Simulation summary

formula	symmetry	theory	result
Hf₄CuAlN₂	P-6m2, no. 187	r²SCAN	Hf 5d orbital occupancy per atom 2.8; Hf 5d-band center vs. E_F (occupied states) -2.75 eV; Cu 3d orbital occupancy per atom 9.6; Cu 3d-band center vs. E_F (occupied states) -3.10 eV; Al 3p orbital occupancy per atom 2.2; Al 3p-band center vs. E_F (occupied states) -2.60 eV
Ti₃O(PO₄)₃	P2₁/m, no. 11	HSE06	computed minimum vertical gap between the valence and conduction bands 1.93 eV